| compound | symmetry | case | theory | remark | result |
|---|---|---|---|---|---|
| Cd<sub>2</sub>Si<sub>2</sub>PAs<sub>3</sub> | C2 | - | DFT-r2SCAN | - | average distance between Si and its 4 nearest neighbours 2.338 Å |
| Y3PtZn3Si2 | P-62m | (10-10) surface, 5.9 Å film | DFT (LDA) | doubtful | density of electronic states g(E) within roughly 0.2 eV on either side of the Fermi level 0.536 states/eV per atom |
| In2Ga2SSe3 | Pm | - | DFT (LDA) | - | average electron effective mass 0.12 m_e |
| BiCu<sub>2</sub>Ag<sub>2</sub>Sr<sub>4</sub>As<sub>3</sub> | Imm2 | - | DFT-r2SCAN | - | mass per unit volume 6.189 g/cm^3; mean nearest-neighbor separation 2.817 Å; unit-cell edge length a 4.512 Å; unit-cell edge length b 17.10 Å; unit-cell edge length c 7.837 Å; average distance between As and its 3 nearest neighbours 2.575 Å |
| Pt<sub>3</sub>RhRu<sub>4</sub>(110) surface | P4mm | 3.8 Å film | DFT-HSE06 | - | work function φ 5.3 eV |
| K<sub>2</sub>CsCl<sub>3</sub>(010) surface | Immm | 6.6 Å film | DFT-r2SCAN | - | ionization energy 6.2 eV |
| Al<sub>3</sub>PdCa<sub>3</sub>Ge<sub>2</sub> | P31m | Si substitutional on Ge (SiGe), 1 in 6 | vdW-DF-cx | doubtful: it includes the strain energy of another functional's geometry | substitution energy 0.3 eV |
| CoVO4 | Cmcm | (110) surface, 13.5 Å film | DFT-r2SCAN | - | surface energy γ 2.2 J/m2 |
| Al<sub>3</sub>ZnMg<sub>3</sub>(10-10) surface | P6<sub>3</sub>/m | 13.7 Å film | DFT-r2SCAN | - | calculated bandgap 0.0 eV |
| VMnRbBr<sub>6</sub>(11-20) surface | P312 | 6.7 Å film | vdW-DF-cx | - | net magnetization 0.8 Bohr magnetons per atom |
| IrCo2Al4 | R-3m | (0001) surface, 6.5 Å film | PET-OMat-S (machine-learned potential) | - | surface energy γ 1.6 J/m2 |
| AuPt<sub>3</sub>B<sub>4</sub> | C222 | - | DFT-PBEsol | - | volume 14 Å^3/atom |
| Ba<sub>4</sub>AsSe<sub>2</sub> | Cmcm | - | DFT-PBEsol | - | E<sub>form</sub> -1.5 eV atom⁻¹ |
| SnIn2GeP4 | Fmm2 | neutral In-on-Sn antisite, 32-atom cell | DFT-PBEsol | - | density of electronic states g(E) within roughly 0.4 eV on either side of the Fermi level 0.184 states/eV per atom |
| Nb<sub>2</sub>Ti<sub>2</sub>CN<sub>3</sub> | P4/mmm | neutral C-on-N antisite defect (CN) (next to 2 Nb and 4 Ti), 32-atom cell, from the pure elements | r²SCAN+D3(BJ)-ATM | - | formation energy E<sub>f</sub> 1.2 eV |
| AuCs<sub>2</sub>H<sub>5</sub>(100) surface | I4mm | 15.5 Å film | DFT-HSE06 | - | calculated bandgap 2.3 eV |
| MoZrTi<sub>2</sub>Se<sub>8</sub> | - | two-dimensional (2D) nanosheet | DFT-HSE06 | - | density of electronic states g(E) within roughly 0.4 eV on either side of the Fermi level 0.164 states/eV per atom; spin polarization ratio near the Fermi energy 69.78 %; highest spin magnetic moment among all atomic sites 1.800 μB |
| ZrP2O7 | Pnnm | (001) surface, 10.9 Å film | HSE03 | - | ionization energy 9.1 eV |
| Al<sub>4</sub>PAs<sub>3</sub>(11-20) surface | P3m1 | 7.9 Å film | r²SCAN+rVV10 | - | calculated bandgap 2.1 eV |
| Ba2Lu2O5 | Ima2 | Se substituting for O (site 1 of 3), 1 in 20 | WC | - | calculated widest DOS gap near the Fermi level E<sub>F</sub> 2.270 eV; calculated E<sub>LUMO</sub> − E<sub>HOMO</sub> 2.270 eV |
| GaSr<sub>2</sub>SbP(010) surface | P2<sub>1</sub>/m | 6.6 Å film | DFT-HSE06 | doubtful: it includes the strain energy of another functional's geometry | surface energy γ 0.6 J/m2 |
| B2NP | Pmc21 | - | SCAN | - | calculated E<sub>g</sub>^dir 1.175 eV |
| SnTiSSe<sub>3</sub> | P3m1 | neutral Sn vacancy (VSn) (next to 6 Se), 36-atom cell | r²SCAN+D3(BJ) | - | average outward movement of the atoms coordinating the defect site -0.080 Å; maximum host-atom displacement 0.136 Å |
| Ag<sub>6</sub>SrAs<sub>2</sub> | P4/mmm | - | r²SCAN+SOC | - | density of electronic states g(E) within roughly 0.4 eV on either side of the Fermi level 0.300 states/eV per atom |